DFT results

GGA-PBEsol predicts that PdRu₃V₈ (P4/mmm, no. 123) has a lowest optical phonon at the zone centre (negative if imaginary) of 56.79 cm⁻¹. rev-vdW-DF2 gives TeAs2 (P-3m1) (+0.75% uniaxial strain along [1-100]) an energy relative to the unstrained cell of 0.270 meV/atom and a uniaxial stress, positive in tension of 0.502 GPa. GGA-PBEsol gives Al₅Cu₃NiPt (P4mm, no. 99) a volume of 12.9 Å³ per atom. MACE-MPA-0 (machine-learned potential) gives C₄CdCoN₄Se₄ (I-4, no. 82) (remark: doubtful: it relaxed to a cell whose proportions differ from the given one's by over 8%) a shear modulus (Hill average) of 2.69 GPa, a Young's modulus (Hill average) of 6.48 GPa, an elastic constant C11 of 18.59 GPa, an elastic constant C12 of -0.58 GPa, an elastic constant C13 of 2.16 GPa and an elastic constant C33 of 2.17 GPa. PET-OMAD-S (machine-learned potential) predicts that Tl4HClBr2 (P2/m) (remark: without LO-TO splitting) has a top optical phonon of 370 cm⁻¹. DFT-LDA predicts that Ag₂BaCdF₂Te₂ (P4mm, no. 99) has a volume of 21.1 Å³ per atom. r²SCAN predicts that Ga₃Ir₂Mg₂ (C2/m, no. 12) has a density of states within about 0.2 eV of the Fermi level of 0.357 states/eV per atom. PET-MAD-S 1.6 (machine-learned potential) predicts that Zn2Hg2S3Te (R3m) (remark: without LO-TO splitting) has a top optical phonon of 314 cm⁻¹. HSE12s gives A7 P a density of states within about 0.2 eV of the Fermi level of 0.122 states/eV per atom. evGW0@r2SCAN predicts that H₂La₂STe (P-3m1, no. 164) (+3% uniaxial strain along [1-100]) has a calculated band gap of 3.03 eV. HSE predicts that CdCsF₅Na₂ (Immm, no. 71) has a calculated band gap of 6.31 eV. GGA-PBEsol predicts that NO₃Sr₂Ta (Immm, no. 71) has a calculated smallest direct gap of 0.594 eV. r²SCAN gives GeO₃Ti (P4mm, no. 99) (at 16 GPa) a volume of 10.9 Å³ per atom. DFT-LDA predicts that PtSe₂Te₂V (P-6m2, no. 187) has a net moment of 0.02 μB per atom. GGA-PBEsol gives Ge₄Pd₃Sr₂Zn (P-4m2, no. 115) (+1% uniaxial strain along [001]) a density of states within about 0.2 eV of the Fermi level of 0.457 states/eV per atom, an energy relative to the unstrained cell of 0.457 meV/atom and a uniaxial stress, positive in tension of 0.636 GPa. r²SCAN gives GaLiPtTi (F-43m, no. 216) an energy of formation of -0.89 eV per atom.